Calculated properties

orthorhombic C$_5$H$_7$I$_2$N$_5$ in #62 was studied in SevenNet-0+D3(BJ) (machine-learned potential) (remark: doubtful: it relaxed to a cell whose proportions differ from the given one's by over 8%), where its formation energy equals -0.24 eV per atom.
Within PET-OMat-S (machine-learned potential), monoclinic NaLi$_2$Y$_3$S$_6$ in #12 is found to have a formation energy of -1.87 eV per atom.
cubic CoNi$_5$Te$_8$ in #216 was studied in mBEEF (remark: doubtful: it includes the strain energy of another functional's geometry), where its formation energy equals -0.24 eV per atom.
Within DFT (LDA), tetragonal RePt$_6$Zn in #123 (remark: doubtful: it includes the strain energy of another functional's geometry) is found to have a formation energy of -0.19 eV per atom.
FeTe3 in P21/m was studied in MS-PBEl (remark: doubtful: it includes the strain energy of another functional's geometry), where its formation energy equals 0.04 eV per atom.
orthorhombic ZrRuSi in #46 was studied in r²SCAN+SOC (remark: doubtful: it includes the strain energy of another functional's geometry), where its formation energy equals -1.00 eV per atom.
monoclinic Mg$_2$Hf$_2$Pt$_4$SbAs$_3$ in #5 was studied in DFT-r2SCAN, where its formation energy equals -0.92 eV per atom.
Within MACE-MPA-0 (machine-learned potential), orthorhombic KAuO$_2$ in #63 is found to have a formation energy of -0.93 eV per atom.
trigonal BaScPd$_2$Sb$_2$ in #164 was studied in vdW-DF-cx (remark: doubtful: it includes the strain energy of another functional's geometry), where its formation energy equals -1.00 eV per atom.
tetragonal Au$_2$AlBSe$_4$ in #82 was studied in DFT-HSE06, where its formation energy equals -0.30 eV per atom.
Within DFT-r2SCAN, tetragonal Ni$_7$GeSi$_6$ in #123 (remark: doubtful: it includes the strain energy of another functional's geometry) is found to have a formation energy of -0.22 eV per atom.
CuCoBr2I2 in P1 was studied in SCAN+rVV10 (remark: doubtful: it includes the strain energy of another functional's geometry), where its formation energy equals -0.52 eV per atom.
Within DFT-PBEsol, orthorhombic Cr$_5$Fe in #65 is found to have a formation energy of 0.06 eV per atom.
Within rev-vdW-DF2, ZrPt2SSe5 in P3m1 is found to have a formation energy of -0.71 eV per atom.
Within MACE-MPA-0 (machine-learned potential), Ni2Se3S in C2/m (C2/m order with 42% unlike pairs) (remark: doubtful: it includes the strain energy of another functional's geometry) is found to have a formation energy of -0.24 eV per atom.
Within DFT-r2SCAN, tetragonal RhPdIn$_2$ in #123 (started as P4/mmm (form 2)) is found to have a formation energy of -0.53 eV per atom.
Within DFT (LDA), C8H10BrNO in P-1 (remark: doubtful: it includes the strain energy of another functional's geometry) is found to have a formation energy of -0.31 eV per atom.
Within r²SCAN+rVV10, monoclinic In$_2$Ga$_2$Bi$_2$AsSb in #5 (remark: doubtful: it includes the strain energy of another functional's geometry) is found to have a formation energy of -0.12 eV per atom.
orthorhombic Hf$_3$Co$_4$Ge$_4$ in #71 was studied in DFT-PBEsol, where its formation energy equals -0.66 eV per atom.
Within DFT-PBEsol, PbCdTeSe in P4/mmm is found to have a formation energy of -0.31 eV per atom.
TiSn2Pt2Se10 in P3m1 was studied in vdW-DF2, where its formation energy equals -0.44 eV per atom.
tetragonal SnMoO$_4$ in #109 was studied in DFT-PBEsol, where its formation energy equals -1.79 eV per atom.
Within r²SCAN+D3(BJ), monoclinic TiSn$_2$S$_5$Se in #8 is found to have a formation energy of -0.83 eV per atom.
monoclinic Rb$_2$Sn$_3$Te$_5$ in #12 was studied in N12 (remark: doubtful: it includes the strain energy of another functional's geometry), where its formation energy equals -0.47 eV per atom.